Calculated properties

HSE06@PBE predicts that SnCN₂H₅Br₃ (Amm2) has a computed bandgap of 1.38 eV.